- Ga2Ni2YMg (P-3m1, #164): PBEsol mean density of states in a window of roughly ±0.2 eV centred on E_F 0.601 states/eV per atom, modulus of rigidity (Hill average) 43.36 GPa, E_VRH 113.9 GPa, elastic constant C11 196.2 GPa, elastic constant C12 84.59 GPa, elastic constant C13 63.81 GPa
- Mo3CrV4 (Fmmm, #69): OFR2 mean density of states in a window of roughly ±0.2 eV centred on E_F 0.958 states/eV per atom